Computed values

Q: What does r2SCAN+D3(BJ) give for a (0 1 0) slab of monoclinic Cs2 Na1 O4 V1 (P2_1/m, no. 11) (slab thickness = 12.3 Å)?
A: The IP is 5.29 eV.

Q: What does r2SCAN meta-GGA give for the (101) surface of CaBi2F8 (I4/mmm) (10.0 Å film)?
A: The IP is 8.04 eV.

Task: estimate the DFT-LDA result for a (0 1 0) slab of orthorhombic Cd1 N2 Si1 (Pna2_1, no. 33) (slab thickness = 6.7 Å).
Answer: IP 5.99 eV

Task: estimate the r2SCAN meta-GGA result for a (0 1 0) slab of monoclinic C1 Mn1 O3 (P2/c, no. 13) (slab thickness = 14.3 Å) (remark: not the ground state).
Answer: IP 5.61 eV

Task: estimate the DFT-LDA result for a (0 0 1) slab of alpha-Mg2C3 (slab thickness = 9.3 Å).
Answer: IP 3.91 eV

Q: What does r2SCAN meta-GGA give for a (0 1 0) slab of orthorhombic Au2 Cs1 P1 (Cmcm, no. 63) (slab thickness = 7.2 Å)?
A: The IP is 3.15 eV.

Task: estimate the DFT (PBEsol) result for a (1 0 0) slab of tetragonal Br5 In1 Na4 (I4/m, no. 87) (slab thickness = 14.4 Å).
Answer: IP 4.10 eV

Task: estimate the DFT (PBEsol) result for a (11-20) slab of rhombohedral ordered Cs0.2Rb0.8I (R-3m, no. 166) (slab thickness = 7.8 Å).
Answer: IP 5.09 eV